Task: estimate the GGA-PBEsol result for Mg3BN3 (P6_3/m) (at p = 9 GPa) (remark: without LO-TO splitting).
Answer: highest zone-center phonon 1058 cm-1

Q: What does GGA-PBEsol give for AlZnAu2Mg (P3m1) (remark: without LO-TO splitting)?
A: The highest zone-center phonon is 311 cm-1.

Q: What does GGA-PBEsol give for Mg4SeTe3 (R3m) (-1.6% equibiaxial strain in (0001)) (remark: without LO-TO splitting)?
A: The highest zone-center phonon is 309 cm-1.

Task: estimate the PET-MAD-S 1.6 (machine-learned potential) result for CuSr2LiAs2 (P-6m2) (remark: without LO-TO splitting).
Answer: highest zone-center phonon 419 cm-1

Q: What does rVV10 give for GeIn4STe6 (P-3m1) (constrained to the GeSc4STe6 lattice) (remark: without LO-TO splitting)?
A: The highest zone-center phonon is 180 cm-1.

Q: What does HISS give for ScRhGa5 (P4/mmm) (remark: without LO-TO splitting)?
A: The highest zone-center phonon is 275 cm-1.

Task: estimate the r²SCAN result for AlIn2NP2 (P3m1) (remark: without LO-TO splitting).
Answer: highest zone-center phonon 691 cm-1

Task: estimate the GGA-PBEsol result for CuZn2As2O8 (P-1) (remark: without LO-TO splitting).
Answer: highest zone-center phonon 840 cm-1

Q: What does BEEF-vdW give for IrLiSe2 (R-3m) (remark: without LO-TO splitting)?
A: The highest zone-center phonon is 196 cm-1.

Task: estimate the r²SCAN result for Y3MgO (Pm-3m) (remark: without LO-TO splitting).
Answer: highest zone-center phonon 355 cm-1

Q: What does PET-MAD-S 1.6 (machine-learned potential) give for BaSiN2 (I-42d) (remark: without LO-TO splitting)?
A: The highest zone-center phonon is 994 cm-1.

Task: estimate the MACE-MPA-0 (machine-learned potential) result for MnBa2TeO6 (Fm-3m) (remark: not the ground state; without LO-TO splitting).
Answer: highest zone-center phonon 670 cm-1